Relaxed structures from a DFT study of the reaction Si-H* + Cu(dmap)2 → Si-Cu(dmap)* + Hdmap (ligand exchange on a hydrogen-ended surface; dmap = 1-dimethylamino-2-propoxo) on Si(100)-(2×1), with one H on each dimer atom

They can include metastable forms and reference structures, such as a clean host or a free molecule. Learned potentials proposed many of the starting structures, and made any amorphous part.

A slab (C10CuH48N2O2Si56, net moment 1 μB), relaxed in r2SCAN+rVV10 with the first 32 atoms held:
119
Lattice="10.8715 0 0 0 10.8715 0 0 0 30" pbc="T T F"
H 0.806 0.806 6.005
H 6.239 0.804 6
H 1.912 1.912 6.005
H 7.35 1.914 6
H 3.524 3.524 6.005
H 8.957 3.522 6
H 4.63 4.63 6.005
H 10.068 4.632 6
H 0.804 6.239 6
H 6.242 6.242 6.005
H 7.348 7.348 6.005
H 1.914 7.35 6
H 3.522 8.957 6
H 8.959 8.959 6.005
H 4.632 10.068 6
H 10.066 10.066 6.005
Si 0 0 6.928
Si 5.436 0 6.928
Si 2.718 2.718 6.928
Si 8.154 2.718 6.928
Si 0 5.436 6.928
Si 5.436 5.436 6.928
Si 2.718 8.154 6.928
Si 8.154 8.154 6.928
Si 4.077 1.359 8.287
Si 9.513 1.359 8.287
Si 1.359 4.077 8.287
Si 6.795 4.077 8.287
Si 4.077 6.795 8.287
Si 9.513 6.795 8.287
Si 1.359 9.513 8.287
Si 6.795 9.513 8.287
Si 8.131 0.022 9.642
Si 5.458 2.694 9.644
Si 10.849 2.739 9.642
Si 8.176 5.413 9.644
Si 2.693 5.462 9.64
Si 0.023 8.132 9.644
Si 5.413 8.177 9.644
Si 2.743 10.847 9.646
Si 1.359 1.358 10.918
Si 4.075 4.082 10.912
Si 6.794 6.797 10.919
Si 9.51 9.512 10.919
Si 6.792 1.351 11.082
Si 9.512 4.074 11.082
Si 1.364 6.799 11.084
Si 4.081 9.512 11.088
Si 2.718 2.724 12.227
Si 5.429 5.441 12.23
Si 8.151 8.156 12.239
Si -0.001 10.87 12.234
Si 8.15 2.709 12.476
Si 0.004 5.437 12.474
Si 2.727 8.154 12.493
Si 5.44 10.865 12.496
Si 9.581 1.277 13.724
Si 4.001 1.443 13.717
Si 1.438 4.011 13.718
Si 6.709 4.143 13.704
Si 4.16 6.719 13.743
Si 9.443 6.866 13.715
Si 6.875 9.428 13.75
Si 1.286 9.588 13.727
Si 2.193 0.537 14.918
Si 0.492 2.229 14.927
Si 4.923 3.231 14.94
Si 7.658 5.914 14.918
Si 10.374 8.648 14.944
Si 3.219 4.934 14.957
Si 5.96 7.627 14.972
Si 8.678 10.351 14.956
H 2.554 0.211 16.322
H 0.126 2.597 16.328
H 5.312 2.848 16.328
H 8.059 5.476 16.287
H 10.75 8.262 16.338
H 2.841 5.309 16.351
H 5.611 7.981 16.387
H 8.336 10.705 16.362
H 3.298 8.723 16.978
H 4.682 10.493 17.331
H 6.745 0.884 17.402
H 7.931 7.166 17.741
H 1.969 9.477 17.894
C 2.854 8.83 17.968
H 4.412 4.14 18.287
H 6.508 5.428 18.275
H 2.573 7.844 18.334
C 4.463 10.644 18.393
H 3.769 0.622 18.49
C 6.573 1.122 18.454
H 6.046 2.076 18.514
C 8.198 7.245 18.793
H 7.545 1.227 18.941
N 3.843 9.397 18.889
H 9.02 6.548 19.007
H 8.506 8.269 18.996
O 6.521 9.686 19.108
C 5.791 10.87 19.117
Cu 5.444 8.162 19.173
O 4.358 6.646 19.28
C 4.348 4.251 19.373
C 6.483 5.586 19.358
H 3.293 4.286 19.648
N 7.024 6.94 19.613
H 4.802 3.378 19.849
H 7.11 4.821 19.84
C 5.021 5.544 19.808
H 5.568 0.32 20.157
C 3.23 9.576 20.211
H 2.388 10.279 20.155
H 2.875 8.606 20.56
H 5.002 5.564 20.918
H 3.966 9.961 20.914
C 7.346 7.146 21.03
H 7.641 8.185 21.168
H 8.166 6.484 21.341
H 6.472 6.937 21.645

A slab (C10CuH48N2O2Si56, net moment 1 μB), relaxed in r2SCAN+rVV10 with the first 32 atoms held:
119
Lattice="10.8715 0 0 0 10.8715 0 0 0 30" pbc="T T F"
H 0.806 0.806 6.005
H 6.239 0.804 6
H 1.912 1.912 6.005
H 7.35 1.914 6
H 3.524 3.524 6.005
H 8.957 3.522 6
H 4.63 4.63 6.005
H 10.068 4.632 6
H 0.804 6.239 6
H 6.242 6.242 6.005
H 7.348 7.348 6.005
H 1.914 7.35 6
H 3.522 8.957 6
H 8.959 8.959 6.005
H 4.632 10.068 6
H 10.066 10.066 6.005
Si 0 0 6.928
Si 5.436 0 6.928
Si 2.718 2.718 6.928
Si 8.154 2.718 6.928
Si 0 5.436 6.928
Si 5.436 5.436 6.928
Si 2.718 8.154 6.928
Si 8.154 8.154 6.928
Si 4.077 1.359 8.287
Si 9.513 1.359 8.287
Si 1.359 4.077 8.287
Si 6.795 4.077 8.287
Si 4.077 6.795 8.287
Si 9.513 6.795 8.287
Si 1.359 9.513 8.287
Si 6.795 9.513 8.287
Si 8.13 0.024 9.644
Si 5.463 2.69 9.64
Si 10.849 2.74 9.645
Si 8.177 5.413 9.645
Si 2.694 5.459 9.641
Si 0.018 8.134 9.643
Si 5.412 8.178 9.643
Si 2.741 10.849 9.645
Si 1.358 1.357 10.922
Si 4.08 4.071 10.906
Si 6.796 6.799 10.917
Si 9.509 9.517 10.922
Si 6.797 1.358 11.088
Si 9.51 4.073 11.085
Si 1.354 6.796 11.077
Si 4.08 9.517 11.086
Si 10.867 0.002 12.242
Si 2.727 2.717 12.228
Si 5.438 5.426 12.218
Si 8.147 8.161 12.24
Si 5.441 0.001 12.494
Si 8.155 2.714 12.494
Si 10.868 5.438 12.477
Si 2.712 8.156 12.473
Si 9.588 1.28 13.747
Si 4.009 1.441 13.732
Si 1.442 4.006 13.706
Si 6.717 4.156 13.724
Si 4.146 6.71 13.691
Si 9.431 6.871 13.719
Si 6.87 9.441 13.749
Si 1.281 9.583 13.726
Si 2.212 0.508 14.932
Si 0.524 2.222 14.93
Si 4.927 3.24 14.949
Si 3.221 4.938 14.932
Si 7.64 5.95 14.939
Si 5.919 7.631 14.924
Si 10.369 8.645 14.948
Si 8.672 10.355 14.975
H 2.572 0.135 16.333
H 0.194 2.625 16.329
H 2.839 5.328 16.323
H 8.018 5.59 16.334
H 5.473 7.962 16.307
H 10.754 8.235 16.33
H 5.305 2.893 16.35
H 8.326 10.73 16.384
H 6.117 10.153 16.924
H 10.573 0.296 17.406
H 5.839 0.953 17.452
H 9.361 2.164 17.514
H 7.233 8.356 17.645
H 4.526 10.608 17.573
C 5.609 10.779 17.655
H 8.127 4.243 18.072
H 10.696 9.623 18.272
C 0.009 10.694 18.339
H 9.867 4.409 18.37
H 1.081 0.014 18.491
C 9.065 2.392 18.559
C 8.954 3.896 18.69
H 6.478 6.284 18.72
H 8.239 6.43 18.835
C 7.255 8.319 18.756
O 7.853 1.784 18.868
H 5.063 8.583 18.855
N 6.08 10.45 19.004
Cu 8.101 10.832 19.115
H 0.284 2.201 19.241
C 7.295 6.86 19.164
O 8.365 8.998 19.246
C 5.989 9 19.278
N 10.096 0.365 19.451
C 10.146 1.842 19.488
H 8.736 4.17 19.725
H 5.539 1.442 19.766
H 4.275 0.183 19.94
C 5.354 0.391 19.983
H 7.244 6.77 20.253
H 5.969 8.869 20.363
H 9.9 2.157 20.505
H 10.382 9.542 20.633
C 10.536 10.618 20.705
H 0.724 10.835 20.898
H 5.72 0.167 20.985
H 9.938 0.136 21.528

A slab (C10CuH48N2O2Si56, net moment 1 μB), relaxed in r2SCAN+rVV10 with the first 32 atoms held:
119
Lattice="10.8715 0 0 0 10.8715 0 0 0 30" pbc="T T F"
H 0.806 0.806 6.006
H 6.239 0.804 6
H 1.912 1.912 6.006
H 7.35 1.914 6
H 3.524 3.524 6.006
H 8.957 3.522 6
H 4.63 4.63 6.006
H 10.068 4.632 6
H 0.804 6.239 6
H 6.242 6.242 6.006
H 7.348 7.348 6.006
H 1.914 7.35 6
H 3.522 8.957 6
H 8.959 8.959 6.006
H 4.632 10.068 6
H 10.066 10.066 6.006
Si 0 0 6.928
Si 5.436 0 6.928
Si 2.718 2.718 6.928
Si 8.154 2.718 6.928
Si 0 5.436 6.928
Si 5.436 5.436 6.928
Si 2.718 8.154 6.928
Si 8.154 8.154 6.928
Si 4.077 1.359 8.287
Si 9.513 1.359 8.287
Si 1.359 4.077 8.287
Si 6.795 4.077 8.287
Si 4.077 6.795 8.287
Si 9.513 6.795 8.287
Si 1.359 9.513 8.287
Si 6.795 9.513 8.287
Si 8.128 0.022 9.642
Si 5.459 2.693 9.646
Si 10.852 2.74 9.644
Si 8.177 5.413 9.643
Si 2.694 5.457 9.642
Si 0.024 8.131 9.644
Si 5.412 8.182 9.642
Si 2.742 10.849 9.646
Si 1.362 1.36 10.923
Si 4.072 4.074 10.918
Si 6.796 6.802 10.912
Si 9.51 9.513 10.915
Si 6.79 1.351 11.086
Si 9.514 4.074 11.08
Si 1.365 6.796 11.082
Si 4.081 9.518 11.089
Si 10.864 0.003 12.229
Si 2.724 2.712 12.247
Si 5.427 5.449 12.217
Si 8.154 8.156 12.235
Si 8.155 2.708 12.474
Si 0.005 5.434 12.476
Si 2.724 8.157 12.485
Si 5.439 10.868 12.506
Si 9.581 1.275 13.73
Si 1.434 4.003 13.725
Si 6.715 4.155 13.681
Si 4.162 6.728 13.73
Si 9.445 6.869 13.713
Si 6.88 9.428 13.745
Si 1.277 9.589 13.712
Si 4.004 1.434 13.759
Si 2.185 0.505 14.943
Si 0.494 2.217 14.942
Si 4.934 3.261 14.93
Si 3.219 4.945 14.939
Si 7.66 5.916 14.909
Si 10.372 8.654 14.94
Si 5.964 7.626 14.963
Si 8.666 10.359 14.97
H 2.505 0.098 16.343
H 0.12 2.593 16.339
H 5.355 2.969 16.329
H 2.848 5.316 16.337
H 8.054 5.466 16.275
H 10.781 8.257 16.322
H 5.628 7.966 16.378
H 8.293 10.733 16.368
H 5.126 10.362 16.826
H 6.249 0.782 17.305
H 4.488 1.09 17.269
C 5.266 0.349 17.485
H 3.9 8.728 17.541
H 8.471 7.74 17.595
H 9.548 9.572 18.004
H 7.222 6.638 18.204
C 8.171 7.117 18.439
H 8.946 6.355 18.607
C 3.985 8.682 18.649
H 10.394 0.88 18.755
H 2.876 6.845 18.766
H 1.852 8.291 18.819
H 3.067 10.684 18.788
N 5.191 10.799 18.887
O 5.194 8.112 19.034
C 9.262 9.943 19.01
O 8.017 10.563 18.977
Cu 6.596 9.352 19.127
C 2.804 7.863 19.15
C 3.917 10.11 19.187
C 10.345 0.043 19.453
H 0.456 10.433 19.486
H 6.409 1.484 19.551
H 4.655 1.857 19.582
N 7.986 7.949 19.632
C 5.417 1.085 19.757
H 10.092 8.107 19.906
C 9.193 8.74 19.951
H 2.814 7.818 20.242
H 3.827 10.059 20.276
H 10.11 0.439 20.444
H 6.603 6.644 20.489
H 5.371 0.768 20.798
C 7.55 7.112 20.753
H 8.301 6.344 20.982
H 9.075 9.113 20.972
H 7.401 7.738 21.633

A slab (C5CuH35NOSi56, net moment 1 μB), relaxed in r2SCAN+rVV10 with the first 32 atoms held:
99
Lattice="10.8715 0 0 0 10.8715 0 0 0 30" pbc="T T F"
H 0.806 0.806 6.005
H 6.239 0.804 6
H 1.912 1.912 6.005
H 7.35 1.914 6
H 3.524 3.524 6.005
H 8.957 3.522 6
H 4.63 4.63 6.005
H 10.068 4.632 6
H 0.804 6.239 6
H 6.242 6.242 6.005
H 7.348 7.348 6.005
H 1.914 7.35 6
H 3.522 8.957 6
H 8.959 8.959 6.005
H 4.632 10.068 6
H 10.066 10.066 6.005
Si 0 0 6.928
Si 5.436 0 6.928
Si 2.718 2.718 6.928
Si 8.154 2.718 6.928
Si 0 5.436 6.928
Si 5.436 5.436 6.928
Si 2.718 8.154 6.928
Si 8.154 8.154 6.928
Si 4.077 1.359 8.287
Si 9.513 1.359 8.287
Si 1.359 4.077 8.287
Si 6.795 4.077 8.287
Si 4.077 6.795 8.287
Si 9.513 6.795 8.287
Si 1.359 9.513 8.287
Si 6.795 9.513 8.287
Si 8.131 0.028 9.644
Si 5.461 2.696 9.642
Si 10.851 2.734 9.645
Si 8.18 5.405 9.635
Si 2.697 5.459 9.643
Si 0.02 8.141 9.649
Si 5.414 8.174 9.64
Si 2.731 10.851 9.648
Si 1.342 1.351 10.942
Si 4.078 4.074 10.917
Si 6.785 6.77 10.903
Si 9.509 9.528 10.93
Si 6.806 1.372 11.085
Si 9.514 4.072 11.074
Si 1.359 6.797 11.078
Si 4.079 9.515 11.075
Si 2.722 2.713 12.23
Si 5.441 5.418 12.243
Si 8.151 8.131 12.196
Si 10.84 0.01 12.293
Si 5.437 0.013 12.465
Si 8.153 2.74 12.496
Si 0.006 5.422 12.468
Si 2.723 8.156 12.474
Si 4.013 1.439 13.723
Si 1.451 4.005 13.718
Si 4.15 6.716 13.713
Si 9.43 6.847 13.685
Si 6.855 9.413 13.663
Si 1.299 9.585 13.729
Si 9.56 1.35 13.812
Si 6.724 4.154 13.761
Si 2.232 0.503 14.941
Si 3.231 4.932 14.94
Si 7.649 5.962 14.936
Si 5.94 7.65 14.913
Si 10.39 8.601 14.911
Si 8.667 10.227 14.859
Si 0.556 2.229 14.972
Si 4.931 3.223 14.961
Cu 8.603 1.217 16.031
H 2.62 0.126 16.337
H 2.841 5.316 16.331
H 8.055 5.682 16.33
H 5.566 8.053 16.305
H 10.746 8.211 16.311
H 0.282 2.617 16.388
H 5.27 2.834 16.361
O 8.353 2.973 16.63
H 7.84 9.409 17.696
H 6.465 10.524 17.695
N 8.337 0.558 17.988
C 8.457 3.02 18.019
H 10.047 10.216 17.983
H 6.773 4.347 18.247
C 7.42 10.299 18.168
H 9.523 3.033 18.33
H 8.342 5.16 18.305
H 10.35 1.048 18.37
H 6.732 1.822 18.396
C 9.664 0.214 18.517
C 7.801 1.779 18.624
C 7.802 4.264 18.607
H 7.26 10.098 19.235
H 9.604 10.855 19.589
H 7.929 1.721 19.715
H 7.794 4.224 19.7

A slab (C5CuH35NOSi56, net moment 1 μB), relaxed in r2SCAN+rVV10 with the first 32 atoms held:
99
Lattice="10.8715 0 0 0 10.8715 0 0 0 30" pbc="T T F"
H 0.806 0.806 6.005
H 6.239 0.804 6
H 1.912 1.912 6.005
H 7.35 1.914 6
H 3.524 3.524 6.005
H 8.957 3.522 6
H 4.63 4.63 6.005
H 10.068 4.632 6
H 0.804 6.239 6
H 6.242 6.242 6.005
H 7.348 7.348 6.005
H 1.914 7.35 6
H 3.522 8.957 6
H 8.959 8.959 6.005
H 4.632 10.068 6
H 10.066 10.066 6.005
Si 0 0 6.928
Si 5.436 0 6.928
Si 2.718 2.718 6.928
Si 8.154 2.718 6.928
Si 0 5.436 6.928
Si 5.436 5.436 6.928
Si 2.718 8.154 6.928
Si 8.154 8.154 6.928
Si 4.077 1.359 8.287
Si 9.513 1.359 8.287
Si 1.359 4.077 8.287
Si 6.795 4.077 8.287
Si 4.077 6.795 8.287
Si 9.513 6.795 8.287
Si 1.359 9.513 8.287
Si 6.795 9.513 8.287
Si 8.128 0.021 9.645
Si 5.458 2.691 9.641
Si 10.85 2.739 9.64
Si 8.173 5.423 9.649
Si 2.695 5.459 9.642
Si 0.013 8.134 9.649
Si 5.42 8.174 9.645
Si 2.749 10.845 9.634
Si 1.382 1.367 10.902
Si 4.08 4.076 10.914
Si 6.804 6.813 10.945
Si 9.501 9.517 10.935
Si 6.781 1.346 11.083
Si 9.508 4.074 11.073
Si 1.358 6.798 11.078
Si 4.082 9.511 11.074
Si 0.031 -0.001 12.203
Si 2.732 2.714 12.236
Si 5.442 5.428 12.228
Si 8.145 8.19 12.3
Si 8.139 2.713 12.464
Si 10.868 5.433 12.467
Si 2.733 8.151 12.471
Si 5.415 10.87 12.497
Si 9.611 1.296 13.661
Si 1.432 4.007 13.705
Si 6.715 4.137 13.724
Si 4.149 6.701 13.712
Si 9.443 6.854 13.729
Si 1.314 9.596 13.702
Si 3.996 1.43 13.752
Si 6.802 9.462 13.82
Si 2.192 0.522 14.943
Si 0.498 2.222 14.907
Si 4.915 3.228 14.946
Si 3.212 4.928 14.931
Si 7.654 5.916 14.938
Si 10.431 8.626 14.919
Si 8.811 10.351 14.858
Si 5.925 7.586 14.971
Cu 6.948 10.444 16.02
H 0.094 2.595 16.299
H 2.833 5.313 16.324
H 8.033 5.529 16.333
H 10.813 8.273 16.321
H 2.481 0.167 16.351
H 5.264 2.892 16.357
H 5.54 7.854 16.385
O 5.172 10.599 16.581
H 8.547 1.857 17.336
H 6.797 2.05 17.541
C 5.053 0.03 17.936
N 7.534 0.117 17.922
C 7.689 1.578 17.948
H 9.608 10.673 17.851
H 4.846 1.111 18.075
H 2.955 10.403 18.165
H 4.062 9.052 18.414
H 8.657 9.27 18.363
C 8.749 10.352 18.441
C 3.916 10.12 18.59
C 6.346 10.554 18.682
H 6.409 9.465 18.766
H 7.848 1.929 18.976
H 8.912 10.628 19.491
H 6.366 0.112 19.696
H 3.879 10.301 19.669

A slab (C5CuH35NOSi56, net moment 1 μB), relaxed in r2SCAN+rVV10 with the first 32 atoms held:
99
Lattice="10.8715 0 0 0 10.8715 0 0 0 30" pbc="T T F"
H 0.806 0.806 6.005
H 6.239 0.804 6
H 1.912 1.912 6.005
H 7.35 1.914 6
H 3.524 3.524 6.005
H 8.957 3.522 6
H 4.63 4.63 6.005
H 10.068 4.632 6
H 0.804 6.239 6
H 6.242 6.242 6.005
H 7.348 7.348 6.005
H 1.914 7.35 6
H 3.522 8.957 6
H 8.959 8.959 6.005
H 4.632 10.068 6
H 10.066 10.066 6.005
Si 0 0 6.928
Si 5.436 0 6.928
Si 2.718 2.718 6.928
Si 8.154 2.718 6.928
Si 0 5.436 6.928
Si 5.436 5.436 6.928
Si 2.718 8.154 6.928
Si 8.154 8.154 6.928
Si 4.077 1.359 8.287
Si 9.513 1.359 8.287
Si 1.359 4.077 8.287
Si 6.795 4.077 8.287
Si 4.077 6.795 8.287
Si 9.513 6.795 8.287
Si 1.359 9.513 8.287
Si 6.795 9.513 8.287
Si 8.129 0.025 9.644
Si 5.459 2.694 9.643
Si 10.848 2.742 9.644
Si 8.179 5.409 9.642
Si 2.695 5.458 9.644
Si 0.023 8.131 9.641
Si 5.413 8.176 9.644
Si 2.743 10.847 9.643
Si 1.361 1.362 10.916
Si 4.076 4.074 10.918
Si 6.795 6.788 10.913
Si 9.512 9.513 10.915
Si 6.794 1.362 11.086
Si 9.512 4.075 11.089
Si 1.355 6.794 11.083
Si 4.081 9.515 11.085
Si 10.87 0.002 12.226
Si 2.72 2.715 12.237
Si 5.438 5.43 12.231
Si 8.156 8.147 12.224
Si 5.44 0.001 12.489
Si 8.154 2.716 12.494
Si 10.87 5.437 12.489
Si 2.715 8.156 12.478
Si 9.578 1.264 13.729
Si 4.007 1.439 13.734
Si 1.436 4 13.727
Si 6.715 4.152 13.734
Si 4.147 6.716 13.712
Si 9.435 6.877 13.728
Si 6.899 9.449 13.714
Si 1.282 9.596 13.716
Si 2.209 0.51 14.94
Si 0.498 2.208 14.936
Si 3.228 4.929 14.942
Si 7.638 5.954 14.943
Si 5.935 7.662 14.91
Si 10.354 8.686 14.929
Si 4.931 3.225 14.964
Si 8.637 10.384 15.016
H 2.576 0.124 16.338
H 0.121 2.58 16.335
H 2.845 5.32 16.333
H 8.007 5.594 16.347
H 5.532 8.044 16.302
H 10.795 8.276 16.301
H 5.307 2.847 16.357
Cu 7.717 0.309 16.902
H 7.294 8.186 17.713
H 9.059 8.368 17.684
O 6.704 1.384 17.984
C 8.157 8.551 18.266
N 8.013 9.991 18.509
H 10.083 10.305 18.571
H 5.963 9.745 18.758
H 4.351 0.675 18.997
H 8.228 8.013 19.22
C 9.21 10.508 19.19
H 9.118 0.711 19.337
C 6.474 0.895 19.266
C 6.77 10.267 19.28
C 5.038 1.155 19.698
H 4.842 2.227 19.685
H 7.141 1.393 19.996
H 9.334 10.016 20.163
H 6.862 9.851 20.293
H 4.844 0.777 20.706

A slab (C5CuH35NOSi56, net moment 1 μB), relaxed in r2SCAN+rVV10 with the first 32 atoms held:
99
Lattice="10.8715 0 0 0 10.8715 0 0 0 30" pbc="T T F"
H 0.806 0.806 6.006
H 6.239 0.804 6
H 1.912 1.912 6.006
H 7.35 1.914 6
H 3.524 3.524 6.006
H 8.957 3.522 6
H 4.63 4.63 6.006
H 10.068 4.632 6
H 0.804 6.239 6
H 6.242 6.242 6.006
H 7.348 7.348 6.006
H 1.914 7.35 6
H 3.522 8.957 6
H 8.959 8.959 6.006
H 4.632 10.068 6
H 10.066 10.066 6.006
Si 0 0 6.928
Si 5.436 0 6.928
Si 2.718 2.718 6.928
Si 8.154 2.718 6.928
Si 0 5.436 6.928
Si 5.436 5.436 6.928
Si 2.718 8.154 6.928
Si 8.154 8.154 6.928
Si 4.077 1.359 8.287
Si 9.513 1.359 8.287
Si 1.359 4.077 8.287
Si 6.795 4.077 8.287
Si 4.077 6.795 8.287
Si 9.513 6.795 8.287
Si 1.359 9.513 8.287
Si 6.795 9.513 8.287
Si 8.127 0.022 9.645
Si 5.458 2.692 9.642
Si 10.85 2.74 9.64
Si 8.174 5.424 9.649
Si 2.695 5.458 9.643
Si 0.013 8.134 9.649
Si 5.42 8.174 9.645
Si 2.749 10.846 9.635
Si 1.382 1.367 10.902
Si 4.08 4.076 10.915
Si 6.804 6.813 10.945
Si 9.5 9.517 10.934
Si 6.782 1.347 11.085
Si 9.508 4.074 11.074
Si 1.358 6.797 11.078
Si 4.083 9.512 11.074
Si 0.03 -0.001 12.201
Si 2.732 2.714 12.238
Si 5.442 5.428 12.23
Si 8.144 8.19 12.299
Si 5.415 -0.001 12.497
Si 8.14 2.714 12.466
Si 10.867 5.432 12.469
Si 2.733 8.15 12.469
Si 9.613 1.297 13.661
Si 1.433 4.006 13.707
Si 6.715 4.138 13.726
Si 4.151 6.704 13.713
Si 9.442 6.853 13.728
Si 1.312 9.594 13.697
Si 3.996 1.43 13.754
Si 6.803 9.465 13.822
Si 2.193 0.516 14.941
Si 0.502 2.219 14.909
Si 4.915 3.228 14.948
Si 3.213 4.93 14.931
Si 7.652 5.919 14.941
Si 10.43 8.625 14.916
Si 8.811 10.351 14.856
Si 5.925 7.591 14.973
Cu 6.954 10.464 16.027
H 2.483 0.145 16.345
H 0.097 2.591 16.301
H 2.834 5.317 16.324
H 8.032 5.532 16.336
H 10.81 8.271 16.318
H 5.266 2.896 16.36
H 5.538 7.866 16.386
O 5.188 10.642 16.608
H 8.625 1.858 17.279
H 6.884 2.104 17.503
H 9.639 10.663 17.833
N 7.573 0.158 17.913
C 7.768 1.615 17.908
C 5.094 0.133 17.951
H 4.929 1.225 18.048
H 2.982 10.61 18.232
H 8.658 9.291 18.373
C 8.777 10.372 18.434
H 4.032 9.217 18.506
C 3.936 10.296 18.65
C 6.383 10.643 18.696
H 6.418 9.555 18.806
H 7.951 1.982 18.926
H 8.953 10.66 19.478
H 6.424 0.226 19.698
H 3.928 10.513 19.722

A slab (C5CuH35NOSi56, net moment 1 μB), relaxed in r2SCAN+rVV10 with the first 32 atoms held:
99
Lattice="10.8715 0 0 0 10.8715 0 0 0 30" pbc="T T F"
H 0.806 0.806 6.005
H 6.239 0.804 6
H 1.912 1.912 6.005
H 7.35 1.914 6
H 3.524 3.524 6.005
H 8.957 3.522 6
H 4.63 4.63 6.005
H 10.068 4.632 6
H 0.804 6.239 6
H 6.242 6.242 6.005
H 7.348 7.348 6.005
H 1.914 7.35 6
H 3.522 8.957 6
H 8.959 8.959 6.005
H 4.632 10.068 6
H 10.066 10.066 6.005
Si 0 0 6.928
Si 5.436 0 6.928
Si 2.718 2.718 6.928
Si 8.154 2.718 6.928
Si 0 5.436 6.928
Si 5.436 5.436 6.928
Si 2.718 8.154 6.928
Si 8.154 8.154 6.928
Si 4.077 1.359 8.287
Si 9.513 1.359 8.287
Si 1.359 4.077 8.287
Si 6.795 4.077 8.287
Si 4.077 6.795 8.287
Si 9.513 6.795 8.287
Si 1.359 9.513 8.287
Si 6.795 9.513 8.287
Si 8.13 0.024 9.645
Si 5.459 2.695 9.644
Si 10.849 2.74 9.642
Si 8.179 5.41 9.642
Si 2.695 5.46 9.645
Si 0.022 8.132 9.645
Si 5.412 8.177 9.642
Si 2.741 10.848 9.641
Si 1.362 1.359 10.915
Si 4.077 4.076 10.92
Si 6.793 6.791 10.912
Si 9.515 9.518 10.922
Si 6.794 1.362 11.086
Si 9.513 4.074 11.082
Si 1.358 6.795 11.086
Si 4.075 9.511 11.08
Si 0.005 0.007 12.237
Si 2.717 2.716 12.234
Si 5.436 5.435 12.235
Si 8.155 8.148 12.225
Si 5.428 0.002 12.48
Si 8.158 2.717 12.489
Si 0 5.43 12.483
Si 2.717 8.158 12.485
Si 9.589 1.282 13.732
Si 3.992 1.43 13.731
Si 1.427 3.989 13.726
Si 6.719 4.153 13.729
Si 4.147 6.716 13.725
Si 9.44 6.871 13.719
Si 6.867 9.44 13.705
Si 1.284 9.594 13.729
Si 4.926 3.223 14.94
Si 3.218 4.923 14.938
Si 7.647 5.951 14.938
Si 5.942 7.654 14.928
Si 10.345 8.679 14.921
Si 8.637 10.379 14.939
Si 2.2 0.512 14.959
Si 0.497 2.214 14.969
H 2.597 0.126 16.348
H 5.3 2.85 16.34
H 2.847 5.302 16.336
H 8.018 5.585 16.341
H 5.573 8.041 16.329
H 10.726 8.282 16.314
H 0.131 2.627 16.353
Cu 8.333 10.5 17.129
O 9.985 0.27 17.698
H 7.299 7.944 18.333
H 9.053 8.093 18.511
H 10.708 9.503 18.73
H 1.404 0.526 18.937
C 10.318 10.524 18.904
C 8.093 8.357 18.955
H 5.86 9.732 18.979
N 7.954 9.822 19.017
H 6.532 0.385 19.587
C 0.537 0.46 19.594
C 6.649 10.174 19.587
H 0.181 1.473 19.791
C 9.067 10.433 19.783
H 8.764 0.58 20.04
H 8.03 7.919 19.96
H 0.842 10.866 20.535
H 6.555 9.802 20.616
H 9.243 9.868 20.71

A molecule (C5H13NO), relaxed in r2SCAN+rVV10:
20
C5H13NO
H -1.456 -3.031 -0.361
O -1.355 -2.296 0.25
C -0.482 -1.339 -0.357
C -0.975 -0.921 -1.728
C -0.447 -0.178 0.627
N 0.392 0.929 0.199
C 0.142 2.098 1.023
C 1.804 0.587 0.235
H 0.521 -1.779 -0.447
H -1.981 -0.504 -1.651
H -0.318 -0.162 -2.153
H -1.004 -1.775 -2.409
H -0.141 -0.567 1.616
H -1.472 0.189 0.73
H -0.908 2.382 0.952
H 0.75 2.933 0.67
H 0.382 1.926 2.088
H 2.019 -0.231 -0.452
H 2.394 1.45 -0.077
H 2.138 0.288 1.245
